Calculated properties

Crystal, Symmetry, Case, Functional, Result, measured
orthorhombic C4HfNb2Ta, Cmmm, pressurized to 4.5 GPa, PBEsol, "near-Fermi-level density of states (DOS, window half-width ≈ 0.2 eV) 0.326 states/eV per atom", -
monoclinic CSW, C2/m, pressurized to 5 GPa, r²SCAN, "near-Fermi-level density of states (DOS, window half-width ≈ 0.2 eV) 0.364 states/eV per atom", -
MoGeNi, I4mm, -, LAK, "near-Fermi-level density of states (DOS, window half-width ≈ 0.2 eV) 0.489 states/eV per atom; mean carrier speed at the Fermi energy 3.463 10⁵ m/s", -
monoclinic NiP2S4, C2/m, lattice parameters set to NiV2S4 values, PBE, "near-Fermi-level density of states (DOS, window half-width ≈ 0.2 eV) 0.401 states/eV per atom", -
BaSrRu2O6, Imm2, at 20 GPa, rev-vdW-DF2, "near-Fermi-level density of states (DOS, window half-width ≈ 0.2 eV) 0.658 states/eV per atom; degree of spin polarisation around E_F 5.92 %; largest atomic spin magnetic moment 0.797 μ_B", -
rhombohedral CuGe3SSe3, R3m, -, PBEsol, "near-Fermi-level density of states (DOS, window half-width ≈ 0.2 eV) 0.446 states/eV per atom", -
trigonal Nb2W, P-3m1, (0001) in-plane biaxial strain of -0.5%, PBEsol, "near-Fermi-level density of states (DOS, window half-width ≈ 0.2 eV) 0.889 states/eV per atom; strain energy per atom 0.330 meV atom⁻¹; avg. in-plane stress (+ = tension) -0.963 GPa", -
cubic InNi2Sn, Fm-3m, (001) in-plane biaxial strain of -2%, SCAN, "near-Fermi-level density of states (DOS, window half-width ≈ 0.2 eV) 0.329 states/eV per atom; mean carrier speed at the Fermi energy 7.913 10⁵ m/s", -
rhombohedral FePt, R-3m, -, revTPSS, "near-Fermi-level density of states (DOS, window half-width ≈ 0.2 eV) 0.828 states/eV per atom; mean carrier speed at the Fermi energy 4.197 10⁵ m/s; degree of spin polarisation around E_F -57.39 %; largest atomic spin magnetic moment 2.954 μ_B", "FePt (CuAuI type, P4/mmm): ordered moment 2.8 μB (for Fe, 300 K, atomically ordered)"
cubic H2Hf, -, -, PBE, "near-Fermi-level density of states (DOS, window half-width ≈ 0.2 eV) 0.414 states/eV per atom; mean carrier speed at the Fermi energy 2.792 10⁵ m/s", -
cubic Ni2ReSn, Fm-3m, lattice parameters set to Ni2MnSn values, PBEsol, "near-Fermi-level density of states (DOS, window half-width ≈ 0.2 eV) 1.158 states/eV per atom; mean carrier speed at the Fermi energy 2.172 10⁵ m/s; degree of spin polarisation around E_F -13.13 %; C11 229.3 GPa; C12 262.0 GPa; C44 97.94 GPa", -
Ta2NbMoP4, Pm, -, r²SCAN, "near-Fermi-level density of states (DOS, window half-width ≈ 0.2 eV) 0.300 states/eV per atom", -
hexagonal I2MoP2V, P-6m2, pressurized to 1.5 GPa, LDA, "near-Fermi-level density of states (DOS, window half-width ≈ 0.2 eV) 1.129 states/eV per atom; degree of spin polarisation around E_F 36.98 %; largest atomic spin magnetic moment 1.120 μ_B", -
L12 Co3Ta, -, "+1.5% equibiaxial strain in (110), other strain components zero", PBEsol, "near-Fermi-level density of states (DOS, window half-width ≈ 0.2 eV) 1.030 states/eV per atom; mean carrier speed at the Fermi energy 2.456 10⁵ m/s; strain energy per atom 10.02 meV atom⁻¹; avg. in-plane stress (+ = tension) 9.188 GPa", -
tetragonal InLaPb, I4_1md, -, AM05, "near-Fermi-level density of states (DOS, window half-width ≈ 0.2 eV) 0.628 states/eV per atom", -
trigonal C3Si2Ta, P3m1, -, rVV10, "near-Fermi-level density of states (DOS, window half-width ≈ 0.2 eV) 0.346 states/eV per atom", -
cubic Be4GaRe, F-43m, -, vdW-DF, "near-Fermi-level density of states (DOS, window half-width ≈ 0.2 eV) 0.544 states/eV per atom", -
rhombohedral C2GeSi2, R3m, (0001) in-plane biaxial strain of +1.6%, LDA, "near-Fermi-level density of states (DOS, window half-width ≈ 0.2 eV) 0.118 states/eV per atom", -
rhombohedral Ni3Se2, R32, lattice parameters set to Ni3S2 values, PBE, "near-Fermi-level density of states (DOS, window half-width ≈ 0.2 eV) 0.368 states/eV per atom; free-carrier plasma energy averaged over all directions 3.529 eV; unscreened plasma energy in the basal plane 3.520 eV; intraband plasma frequency ω_p (E ∥ c) 3.548 eV; directionally averaged resistivity–mean free path product 17.29 10⁻¹⁶ Ω m²; basal-plane ρλ 17.44 10⁻¹⁶ Ω m²", -
bcc Ta, -, -, r²SCAN+D3(BJ), "near-Fermi-level density of states (DOS, window half-width ≈ 0.2 eV) 1.233 states/eV per atom; mean carrier speed at the Fermi energy 6.292 10⁵ m/s; G_H 73.40 GPa; E_Hill 197.0 GPa; C11 289.7 GPa; C12 166.8 GPa", "shear modulus 70 GPa, Young's modulus 186 GPa (body-centered cubic, 298 K), C11 267 GPa (bcc, single crystal, 298 K), C12 154.46 GPa (cubic, single crystal, 298 K)"
HfW, Pm-3m, -, LDA, "near-Fermi-level density of states (DOS, window half-width ≈ 0.2 eV) 1.487 states/eV per atom; mean carrier speed at the Fermi energy 5.264 10⁵ m/s", -
Sb4S3Te3, Immm, -, LDA, "near-Fermi-level density of states (DOS, window half-width ≈ 0.2 eV) 0.604 states/eV per atom", -
rhombohedral AlCu, R-3m, (0001) in-plane biaxial strain of -3%, r²SCAN, "near-Fermi-level density of states (DOS, window half-width ≈ 0.2 eV) 0.302 states/eV per atom; mean carrier speed at the Fermi energy 8.618 10⁵ m/s", -
tetragonal BaIrO4Sr, I4mm, -, revPBE, "near-Fermi-level density of states (DOS, window half-width ≈ 0.2 eV) 0.530 states/eV per atom", -
monoclinic CoIr2Ru, C2/m, (001) in-plane biaxial strain of +1.6%, WC, "near-Fermi-level density of states (DOS, window half-width ≈ 0.2 eV) 1.187 states/eV per atom; mean carrier speed at the Fermi energy 4.094 10⁵ m/s; degree of spin polarisation around E_F -10.44 %; largest atomic spin magnetic moment 1.273 μ_B", -
tetragonal CoRu, P4/nmm, lattice parameters set to CoFe values, WC, "near-Fermi-level density of states (DOS, window half-width ≈ 0.2 eV) 1.283 states/eV per atom; mean carrier speed at the Fermi energy 3.972 10⁵ m/s", -
B2NSb, P-6m2, on the lattice of B2NAs, rev-vdW-DF2, "near-Fermi-level density of states (DOS, window half-width ≈ 0.2 eV) 0.088 states/eV per atom", -
trigonal CuInPd, P3m1, -, PBE, "near-Fermi-level density of states (DOS, window half-width ≈ 0.2 eV) 0.375 states/eV per atom; mean carrier speed at the Fermi energy 8.060 10⁵ m/s", -
rhombohedral ordered Cd0.5Zn0.5Te, R-3m, -, PBEsol, "near-Fermi-level density of states (DOS, window half-width ≈ 0.2 eV) 0.469 states/eV per atom; mean carrier speed at the Fermi energy 5.855 10⁵ m/s", -
monoclinic GeHgLi4O4, C2/m, -, revTPSS, "near-Fermi-level density of states (DOS, window half-width ≈ 0.2 eV) 0.159 states/eV per atom", -
trigonal PdPtTe2, P-3m1, "+2.4% strain along [1-100], no Poisson relaxation", PBE, "near-Fermi-level density of states (DOS, window half-width ≈ 0.2 eV) 0.571 states/eV per atom; strain energy per atom 5.301 meV atom⁻¹; stress along the uniaxial loading direction (positive for tension) 2.999 GPa", -
rhombohedral Au2InSb2Sn, R3m, -, RPBE, "near-Fermi-level density of states (DOS, window half-width ≈ 0.2 eV) 0.437 states/eV per atom", -